Calculated properties

wurtzite AlN (space group P63mc), Ir on Al's site, charge -1, 3 unpaired electrons, no free-carrier scattering, 1e20 defects/cm³, averaged over directions | PBEsol (partly with r2SCAN force constants) + T-matrix and Boltzmann transport (remark: the same calculation in r2SCAN missed its lab check on dopants that give free carriers; the defect's scattering is probably a little low; leaves out scattering by the defect's spin or reorientation) | reduction of the lattice thermal conductivity at 300 K 67 % | added thermal resistivity at 300 K 6.6 m K/kW